First-principles data

crystal; space group; case; functional; remark; result
alpha-quartz silicon dioxide; P3_221, no. 154; B on the Si site complexed with Ge on the Si site (B_Si–Ge_Si), total magnetic moment 1 μB for q = -2 and 0 μB for q = -3, metastable configuration at q = -2; DD-r2SCAN; "it has rearranged away from the named sites; one charge is never the lowest (negative U); the pair isn't bound at some charges; an unsure charge correction; such values missed their lab check"; "Franck–Condon relaxation energy in charge state -2 after a vertical transition from charge state -3 1.48 eV; HR factor, q = -2, starting at the q = -3 geometry 35; effective vibrational quantum ħΩ at charge -2 along the generalized coordinate Q between charge states -2 and -3 36 meV; Franck–Condon relaxation energy in charge state -3 after a vertical transition from charge state -2 1.59 eV; HR factor, q = -3, starting at the q = -2 geometry 36; effective vibrational quantum ħΩ at charge -3 along the generalized coordinate Q between charge states -2 and -3 37 meV"
solid Co(C9H21Si2)2 (C9H21Si2 has SMILES C[Si](C)(C)C=C[CH-][Si](C)(C)C); -; molecular crystal in the P21/c structure, primitive cell of 4 formula units; PBE0-D4//rev-vdW-DF2; the same calculation in rev-vdW-DF2 missed its lab check on differences between like compounds; "E_sub (no ZPE or thermal corrections) 110.2 kJ mol⁻¹; molar enthalpy of sublimation at T = 298 K, taken as the electronic sublimation energy minus 2RT 105.2 kJ mol⁻¹; change in D4 dispersion energy on sublimation (static, gas minus crystal) 131.9 kJ mol⁻¹"
second intermediate in the aqueous cleavage of the Zr-O bond of Zr(OSiH3)2(OH)-OSiH3 (a cluster model of a silicate of Zr) by H2O2 (keeping its O-O bond); -; "3 further explicit waters, etchant at 1 mol/L, a path on which the metal first binds the new group; at this point: with the bond whole and a new group other than water on the metal"; B3LYP-D4/C-PCM; -; Zr–O distance to the leaving group 2.034 Å
a-GaZnO (Ga:Zn = 1:5); -; "O atom (bonded to 1 Ga and 2 Zn; 3.57 Å from the defect) at interstitial H (charge -1; as H on metal; nearest metals Zn at 1.7 Å, Zn at 2.0 Å, Zn at 2.4 Å, Zn at 2.5 Å and Zn at 2.9 Å)"; HSE06 on r2SCAN geometries; "such values missed their lab check; a learned potential made the glass; usually not the lowest form at this charge; the sign means little, as η is near 1"; nuclear quadrupole coupling constant C_Q of ¹⁷O 4.28 MHz
the reaction H2O* → OH* + H* on Ir(111) precovered with 1.9 (Cp) per nm²; -; 1.61 nm² cell; harmonic transition-state theory on rev-vdW-DF2; "this method missed its lab check on clean surfaces' barriers; the layer has a lower arrangement that the search missed; counts from the reactant's rearranged layer; the top may be too high, as its layer is in a higher form than the reactant's"; "log10 of the reverse rate constant in s⁻¹ at 300 °C, per site at unit coverages 6.5; log10 γ (reaction probability per gas-phase collision with the surface, no blocking by the layer, 300 °C) -5.2"
β-Ga2O3; C2/m; Tc on Ga's site, charge +1, spin 3/2, on the Ga site with 6 O at a mean 2.00 Å, about Cs symmetry, nucleus: Ga with 6 O at 1.92 to 2.13 Å, 3.1 Å from the atom with the most spin, mean of 2 alike; DD-PBE0 on HSE06 geometries; the isotropic part lacks core polarization; "gallium-69 contact hyperfine constant 34.2 MHz; axial hyperfine coupling constant b of ⁶⁹Ga (with A∥ = a + 2b) 1.27 MHz"
hydroxylated (-111) surface of monoclinic HfO2 with 2.3 terminal OH/nm² and 2.3 bridging OH/nm²; -; band of the C-C stretch of CH3 bonded to C (2 modes per cell) at the reacting site after the step O-H* + AlEt3 → O-AlEt2* + C2H6, slab model with a cell area of 1.3 nm²; DFT (PBEsol); "such values missed their lab check in r2SCAN+rVV10; the product may have lower forms"; intensity-weighted harmonic frequency ΣI_iω_i/ΣI_i 1008 cm^-1
Si-terminated tetragonal WSi2(112) with 4.0 N(CH3)2 per nm² preadsorbed plus adsorbed atomic I; -; periodic surface cell of 1.24 square nanometres; rev-vdW-DF2; -; "net atoms-in-molecules (AIM) charge of the adsorbate -0.45 e; adsorption-induced work function change 0.32 eV; top harmonic vibrational frequency of the adsorbed species 110 cm^-1"
gaseous Zr(vinyl)(NMe2)3; -; name: tris(dimethylamido)(vinyl)zirconium; binary-encounter-Bethe (BEB) theory on Hartree-Fock orbitals with an ωB97M-V threshold; not checked against measurements; "total ionization cross section at an incident electron energy of 8 eV 0.0423 Å²; total ionization cross section at an incident electron energy of 10 eV 1.03 Å²; total ionization cross section at an incident electron energy of 12 eV 2.62 Å²; total ionization cross section at an incident electron energy of 15 eV 5.58 Å²; total ionization cross section at an incident electron energy of 20 eV 12.3 Å²; total ionization cross section at an incident electron energy of 30 eV 22.5 Å²"
Al(CH3)2Cl2* → Al(CH3)2Cl* + Cl* on D0₂₃-ZrAl3(110), Al-terminated; -; -; RPBE//rev-vdW-DF2; -; Ea from the adsorbed reactant 0.60 eV
scission of the B–O bond in the borosilicate glass model cluster B(OH)2-OSi(OH)3 by aqueous OH⁻; -; 4 additional explicit water molecules, 1 M etchant, associative mechanism; PBE0-D3(BJ)/SMD//B3LYP-D4; this method missed its lab check; "overall free-energy barrier ΔG‡ (25 °C, largest climb from the reactants or any earlier minimum) 42.0 kJ mol⁻¹; base-10 logarithm of the per-bond Eyring rate in s⁻¹ at 25 °C and an etchant concentration of 1 mol L⁻¹ 5.4"
surface-hydroxylated α-Al2O3(0001) with bridge-bonded OH at an areal density of 15.3 nm⁻²; -; "band of the bend of CH bonded to two C (mixed with the C-C stretch of CH bonded to two C; the 2nd highest in wavenumber of 9 such; one mode per cell) at the reacting site after the step O-H* + SiPh(OMe)3 → O-SiPh(OMe)2* + MeOH, slab model with a cell area of 1.4 nm²"; r2SCAN+rVV10; the product may have lower forms; contrib. of named motion to band 63 %